Calculated properties

We ran hybrid DFT (HSE06) on TaAu4 (I4/mmm) and found that its mean density of states in a window of roughly ±0.2 eV centred on E_F is 0.377 states/eV per atom.
We ran r²SCAN+rVV10 on FeCoNi2 (P-3m1) and found that its mean density of states in a window of roughly ±0.2 eV centred on E_F is 0.893 states/eV per atom, its mean Fermi velocity ⟨v_F⟩ is 3.345 10⁵ m/s, its spin polarization ratio near the Fermi energy is -69.35 % and its largest on-site spin moment is 2.890 μB.
When Ti3Pt2PdZn2Al(010) (Amm2) (slab thickness = 12.8 Å) is calculated with DFT-PBEsol, the mean density of states in a window of roughly ±0.2 eV centred on E_F is 0.840 states/eV per atom.
We ran hybrid DFT (HSE06) on a (100) film of Co3Ga (about 7 Å thick, with In for the outermost Ga) (remark: doubtful: the cells may be in different spin or electronic states, so their differences needn't come from the stated change) and found that its mean density of states in a window of roughly ±0.2 eV centred on E_F is 0.220 states/eV per atom, its spin polarization ratio near the Fermi energy is 46.79 % and its largest on-site spin moment is 2.153 μB.
When Hf2NbAg (P4/mmm) is calculated with DFT (r2SCAN), the mean density of states in a window of roughly ±0.2 eV centred on E_F is 0.946 states/eV per atom and the mean Fermi velocity ⟨v_F⟩ is 3.838 10⁵ m/s.
When BaHfAs2(11-20) (R-3m) (slab thickness = 10.0 Å) is calculated with DFT-PBEsol, the mean density of states in a window of roughly ±0.2 eV centred on E_F is 0.310 states/eV per atom.
We ran DFT (LDA) on IrCoGe2(110) (P4/mmm) (slab thickness = 4.1 Å) and found that its mean density of states in a window of roughly ±0.2 eV centred on E_F is 1.019 states/eV per atom, its spin polarization ratio near the Fermi energy is -42.01 % and its largest on-site spin moment is 0.794 μB.
We ran SOGGA on YbPt3(111) (Pm-3m) (slab thickness = 7.0 Å) (remark: doubtful) and found that its mean density of states in a window of roughly ±0.2 eV centred on E_F is 1.055 states/eV per atom.
When MnCo4 (I4/m) is calculated with DFT-PBEsol (remark: doubtful), the mean density of states in a window of roughly ±0.2 eV centred on E_F is 1.347 states/eV per atom, the spin polarization ratio near the Fermi energy is -28.66 % and the largest on-site spin moment is 1.821 μB.
When the (010) surface of TiTaAl4 (Cmcm) (6.1 Å film) is calculated with hybrid DFT (HSE06), the mean density of states in a window of roughly ±0.2 eV centred on E_F is 0.359 states/eV per atom.
When the (110) surface of WRh (P4/mmm) (9.7 Å film) is calculated with WC, the mean density of states in a window of roughly ±0.2 eV centred on E_F is 0.859 states/eV per atom.
We ran DFT (r2SCAN) on LaFe2C2(010) (Fddd) (slab thickness = 4.3 Å) and found that its mean density of states in a window of roughly ±0.2 eV centred on E_F is 0.731 states/eV per atom.